Within r²SCAN, an O atom (bonded to 2 Ga and 1 Zn; 3.46 Å from the defect) at interstitial H (charge +1; as a hydroxyl; nearest metals Zn at 2.3 Å, In at 2.5 Å, Zn at 2.6 Å, In at 2.6 Å and In at 2.8 Å) in amorphous In-Ga-Zn oxide (In:Ga:Zn = 2:2:1) (remark: such values missed their lab check; a learned potential made the glass) is found to have a C_Q(¹⁷O) of 5.16 MHz and an EFG tensor asymmetry of 0.63.

An O atom (bonded to 4 In; 3.27 Å from the defect) at an O vacancy holding two H (charge +2; as one H on metal and a hydroxyl; the missing O was bonded to 2 In and 2 Zn; nearest metals In at 2.0 Å, In at 2.2 Å, Zn at 2.2 Å, Zn at 2.3 Å and Ga at 3.4 Å) in underdense amorphous InGaZnO4 of density 5.24 g/cm³ was studied in r²SCAN (remark: such values missed their lab check; a learned potential made the glass; the sign means little, as η is near 1), where its C_Q(¹⁷O) equals 2.27 MHz and its EFG tensor asymmetry equals 0.97.

Within r2SCAN on r2SCAN+rVV10 geometries, an unsupported 4-cation-layer ZrO2 (110) slab cleaved from the centrosymmetric orthorhombic Pbcn phase (orientation given for a 5.0 × 5.6 × 5.2 Å bulk cell, each surface carrying 3 adsorbed H2O per 39 Å²) (remark: not checked against measurements; the Pbcn crystal isn't quite a minimum; it may have no barrier to the lower form; only metastable) is found to have a ΔE vs. bulk m-phase (P21/c) and free H2O at 0 K of 24.7 meV per cation.

Within ωB97M-V//ωB97X-D3(BJ), the loss of Cl⁻ from HfCl3(NCO) on gas-phase electron attachment to leave neutral HfCl2(NCO) (remark: not checked against measurements) is found to have a minimum energy thermochemically required for the reaction at 0 K of 1.69 eV.

Within transition-state theory on HSE06-D3(BJ)//r2SCAN+rVV10 with a CCSD(T) cluster correction, the reaction Si2H6(g) → Si2H5* + H* (dissociative adsorption) at two bonded surface atoms (bare Ge and bare Ge) on otherwise H-covered Si(110) (1.25 nm² cell) (remark: r2SCAN+rVV10 missed its lab check on barriers) is found to have a log10 k (s⁻¹) for barrier crossing from the adsorbed state, 800 °C of 8.7 and a log10 k (s⁻¹) for barrier crossing from the adsorbed state, 1000 °C of 9.2.

the Σ59 (7-13)[11-2] symmetric tilt grain boundary in diamond-cubic C was studied in HSE06 (remark: from thin grains and few k-points, so it can be tenths of an eV off), where its calculated Eg equals 5.55 eV, its highest occupied level relative to the bulk valence band maximum equals -0.33 eV and its lowest empty level relative to the bulk CBM equals -0.13 eV.

N substituting for Se in free-standing monolayer 1T-HfSe2 was studied in r2SCAN+rVV10 (remark: depends on the cell's size; a lower bound, as the guest's own compounds aren't counted; not checked against measurements), where its E_form of the neutral defect, Hf-rich, N reference: N2 gas equals -1.66 eV and its E_form of the neutral defect, Se-rich, N reference: N2 gas equals 0.54 eV.

Within r2SCAN ΔSCF on r2SCAN+rVV10 geometries, an N atom (bonded to 2 C and Si, and to Hf of the surface) of intact adsorbed trimethyl(pyrrolidino)silane on hydroxylated (-111) surface of monoclinic HfO2 with 2.3 terminal and 2.3 bridging OH groups per nm² (adsorbate coverage of 0.76 per nm²) (remark: not checked against measurements) is found to have a core-level N 1s binding-energy shift (relative to N bonded to 2 C and Si in gaseous SiMe3(NC4H8)) of 0.59 eV, an initial-state part of the N 1s shift (relative to N bonded to 2 C and Si in gaseous SiMe3(NC4H8)) of 1.99 eV and a final-state (screening) part of the N 1s shift (relative to N bonded to 2 C and Si in gaseous SiMe3(NC4H8)) of -1.40 eV.

An O atom (bonded to 1 In and 2 Zn; 3.85 Å from the defect) at an O vacancy (charge +2; the missing O was bonded to 2 In and 2 Zn; nearest metals In at 2.0 Å, Zn at 2.4 Å, In at 2.7 Å, Zn at 2.8 Å and In at 3.4 Å) in amorphous In-Ga-Zn-O (In:Ga:Zn = 4:1:1) was studied in r²SCAN (remark: not checked against measurements; a learned potential made the glass; includes a lasting rearrangement of the glass; without the cell's charged background, about 0.2 eV higher per unit of positive charge; with the core hole its sign may differ), where its initial-state oxygen 1s core-electron binding energy minus its mean value in the film without defects equals 0.09 eV and its initial-state O 1s core-level binding energy shift relative to the same atom in the defect-free structure equals 0.09 eV.

Within PBEsol (partly with r2SCAN force constants) + T-matrix and Boltzmann transport, a hydrogen-for-oxygen substitution in cubic indium sesquioxide ([defect] = 1×10²⁰ cm⁻³, q = +1, ignoring scattering from mobile carriers) (remark: the same calculation in r2SCAN missed its lab check on dopants that give free carriers; the defect's scattering is probably a little low; rough, as an atom is too loosely held to be harmonic) is found to have a LTC at 300 K with the defect modelled solely by changes in interatomic force constants of 9.58 W m-1 K-1.

An O atom (bonded to 4 Zn; 3.38 Å from the defect) at interstitial H (charge +1; as a hydroxyl; nearest metals Ga at 2.3 Å, Zn at 2.6 Å, Ga at 2.7 Å, Zn at 2.9 Å and Zn at 3.1 Å) in gallium zinc oxide (amorphous, 1 Ga per 5 Zn) was studied in LAK on r2SCAN geometries (remark: such values missed their lab check; a learned potential made the glass), where its C_Q(¹⁷O) equals -1.53 MHz.

Within r2SCAN ΔSCF on HSE06 geometries, the mean line of the regular Ga atoms inside the In0.5Ga0.5As in a stack of pseudomorphic In0.5Al0.5As/In0.5Ga0.5As(001) (remark: one small model of the interface; the alloy is an ordered stand-in) is found to have a Ga 2p binding energy relative to gas-phase GaCl3 (solid referenced to the In0.5Ga0.5As valence band maximum, gas to the vacuum level) of -9.33 eV.